Simulation summary

We ran LAK on r2SCAN geometries on an In atom (bonded to 5 O and 1 H; to 6 O without the defect; 2.01 Å from the defect) at interstitial H (charge -1; as H on metal; nearest metals Ga at 1.7 Å, In at 2.0 Å, Ga at 2.6 Å, In at 3.6 Å and Ga at 3.7 Å) in amorphous indium gallium oxide with an atomic In:Ga ratio of 3:1 (remark: such values missed their lab check, which had only other elements; a learned potential made the glass; usually not the lowest form at this charge) and found that its quadrupole coupling C_Q of ¹¹⁵In is -231 MHz.

When an In atom (bonded to 5 O; 3.78 Å from the defect) at an O vacancy holding two H (charge +2; as one H on metal and a hydroxyl; the missing O was bonded to 2 In, 1 Ga and 1 Zn; nearest metals Zn at 1.8 Å, Ga at 1.9 Å, In at 2.8 Å, In at 2.8 Å and In at 3.2 Å) in a-InGaZnO (In:Ga:Zn = 3:2:1) is calculated with LAK on r2SCAN geometries (remark: such values missed their lab check, which had only other elements; a learned potential made the glass), the quadrupole coupling C_Q of ¹¹⁵In is 270 MHz.

When an In atom (bonded to 5 O; 3.15 Å from the defect) at an O vacancy with one H 3.7 Å away (charge -1; as H on metal; the missing O was bonded to 3 In; the metals nearest to the vacant site are In at 1.9 Å, In at 2.0 Å, In at 2.4 Å, In at 2.7 Å and Zn at 4.0 Å) in amorphous indium zinc oxide with an atomic In:Zn ratio of 5:1 is calculated with DFT-r2SCAN (remark: such values missed their lab check, which had only other elements; a learned potential made the glass; the structure isn't a minimum in HSE06; it may ionize in a larger cell; metals trap two of the electrons, and in HSE06 such forms are almost never as stable as charge +1), the quadrupole coupling C_Q of ¹¹⁵In is 316 MHz and the field-gradient asymmetry η is 0.82.

When an In atom (bonded to 5 O; 3.17 Å from the defect) at an O vacancy holding two H (charge 0; as two H on metals; the missing O was bonded to 3 In and 1 Zn; nearest metals In at 2.0 Å, In at 2.1 Å, In at 2.4 Å, Zn at 2.7 Å and In at 3.3 Å) in amorphous indium zinc oxide with an atomic In:Zn ratio of 2:1 is calculated with HSE06 on r2SCAN geometries (remark: such values missed their lab check, which had only other elements; a learned potential made the glass), the quadrupole coupling C_Q of ¹¹⁵In is 190 MHz.

When an In atom (neighbours O at 2.06, 2.07 and 2.10 Å; H at 1.72 Å; nearest metal Ga at 2.89 Å; 1.72 Å from the defect) at interstitial H (charge -1; as H on metal; nearest metals In at 1.7 Å, In at 2.3 Å, Ga at 3.0 Å, In at 3.1 Å and Ga at 3.1 Å) in amorphous indium gallium oxide with an atomic In:Ga ratio of 1:2 is calculated with LAK on r2SCAN geometries (remark: such values missed their lab check, which had only other elements; a learned potential made the glass; usually not the lowest form at this charge), the quadrupole coupling C_Q of ¹¹⁵In is 390 MHz and the field-gradient asymmetry η is 0.66.

We ran DFT-r2SCAN on an In atom (bonded to 5 O; 3.93 Å from the defect) at an O vacancy with one H 4.3 Å away (charge -1; as H on metal; the missing O was bonded to 1 In and 2 Ga; the metals nearest to the vacant site are Ga at 1.6 Å, Ga at 1.7 Å, In at 1.8 Å, Ga at 2.7 Å and Ga at 4.2 Å) in amorphous indium gallium oxide with an atomic In:Ga ratio of 1:1 (remark: such values missed their lab check, which had only other elements; a learned potential made the glass; metals trap two of the electrons, and in HSE06 such forms are almost never as stable as charge +1; the sign means little, as η is near 1) and found that its quadrupole coupling C_Q of ¹¹⁵In is 190 MHz and its field-gradient asymmetry η is 0.90.

We ran LAK on r2SCAN geometries on an In atom (bonded to 5 O; 3.84 Å from the defect) at an O vacancy holding one H (charge -1; as H on metal; the missing O was bonded to 4 In; nearest metals In at 1.7 Å, In at 1.8 Å, In at 2.2 Å, In at 2.4 Å and Zn at 3.2 Å) in amorphous In-Ga-Zn oxide (In:Ga:Zn = 5:1:3) (remark: such values missed their lab check, which had only other elements; a learned potential made the glass; it may ionize in a larger cell; metals trap two of the electrons, and in HSE06 such forms are almost never as stable as charge +1) and found that its quadrupole coupling C_Q of ¹¹⁵In is -216 MHz.

We ran LAK on r2SCAN geometries on an In atom (bonded to 6 O; 3.58 Å from the defect) at interstitial H (charge -1; as H on metal; nearest metals In at 1.8 Å, In at 2.0 Å, In at 2.1 Å, Ga at 3.2 Å and In at 3.5 Å) in amorphous indium gallium oxide with an atomic In:Ga ratio of 2:1 (remark: such values missed their lab check, which had only other elements; a learned potential made the glass; usually not the lowest form at this charge) and found that its quadrupole coupling C_Q of ¹¹⁵In is 272 MHz.

When an In atom (bonded to 6 O at 2.10 to 2.47 Å) in a-InGaZnO (In:Ga:Zn = 2:3:1) (no defects, quench #3) is calculated with HSE06 on r2SCAN geometries (remark: such values missed their lab check, which had only other elements; a learned potential made the glass; the sign means little, as η is near 1), the quadrupole coupling C_Q of ¹¹⁵In is -302 MHz.

When an In atom (bonded to 5 O; to 6 O without the defect; 2.51 Å from the defect) at an O vacancy with one H 3.4 Å away (charge -1; as H on metal; the missing O was bonded to 2 In, 1 Ga and 1 Zn; the metals nearest to the vacant site are In at 1.9 Å, In at 1.9 Å, In at 2.5 Å, Zn at 2.5 Å and Ga at 3.3 Å) in a-InGaZnO (In:Ga:Zn = 3:1:1) is calculated with LAK on r2SCAN geometries (remark: such values missed their lab check, which had only other elements; a learned potential made the glass; metals trap two of the electrons, and in HSE06 such forms are almost never as stable as charge +1), the quadrupole coupling C_Q of ¹¹⁵In is -232 MHz.

When an In atom (bonded to 6 O; 3.41 Å from the defect) at interstitial H (charge -1; as H on metal; nearest metals Zn at 1.8 Å, In at 1.9 Å, In at 2.9 Å, In at 3.3 Å and In at 3.4 Å) in a-InGaZnO (In:Ga:Zn = 10:1:1) is calculated with DFT-r2SCAN (remark: such values missed their lab check, which had only other elements; a learned potential made the glass; the structure isn't a minimum in HSE06; usually not the lowest form at this charge), the quadrupole coupling C_Q of ¹¹⁵In is -200 MHz and the field-gradient asymmetry η is 0.68.

When an In atom (bonded to 5 O; 3.04 Å from the defect) at interstitial H (charge +1; as a hydroxyl; nearest metals Ga at 2.3 Å, Ga at 2.6 Å, In at 2.8 Å, Zn at 2.9 Å and In at 3.0 Å) in amorphous InGaZnO4 (cooled at 3 K/ps) is calculated with DFT-r2SCAN (remark: such values missed their lab check, which had only other elements; a learned potential made the glass; includes a lasting rearrangement of the glass), the quadrupole coupling C_Q of ¹¹⁵In is 143 MHz and the field-gradient asymmetry η is 0.63.

When an In atom (bonded to 6 O; to 5 O without the defect; 3.84 Å from the defect) at an O vacancy holding two H (charge +2; as one H on metal and a hydroxyl; the missing O was bonded to 2 In and 2 Zn; nearest metals In at 2.1 Å, In at 2.2 Å, Zn at 2.6 Å, Zn at 3.1 Å and Zn at 3.2 Å) in a-InGaZnO (In:Ga:Zn = 2:1:3) is calculated with HSE06 on r2SCAN geometries (remark: such values missed their lab check, which had only other elements; a learned potential made the glass), the quadrupole coupling C_Q of ¹¹⁵In is 94 MHz.

When an In atom (bonded to 6 O; to 5 O without the defect; 3.49 Å from the defect) at interstitial H (charge -1; as a hydroxyl; nearest metals Zn at 2.3 Å, Zn at 2.5 Å, Zn at 2.5 Å, Zn at 2.6 Å and Zn at 2.9 Å) in amorphous In-Ga-Zn oxide (In:Ga:Zn = 1:1:4) is calculated with DFT-r2SCAN (remark: such values missed their lab check, which had only other elements; a learned potential made the glass; metals trap two of the electrons, and in HSE06 such forms are almost never as stable as charge +1; includes a lasting rearrangement of the glass), the quadrupole coupling C_Q of ¹¹⁵In is 79 MHz and the field-gradient asymmetry η is 0.57.